We ran r2SCAN+rVV10 on a surface Zr atom (bonded to 6 O, and to N of the adsorbate; 1.5 Å below the adsorbate-free surface's top heavy atom) beside reacted Hf(NEtMe)4 (turned into C12H33HfN4 (with H from the slab, on O and Zr)) on OH-terminated m-ZrO2(-111) (4.5 bridging OH nm⁻²) (at a coverage of 0.75/nm²) (remark: other products may be lower) and found that its minimum bond distance r_min(Zr–O) is 2.04 Å, its maximum Zr–O bond length is 2.53 Å and its substrate–adsorbate bond distance d(Zr–N) is 2.37 Å.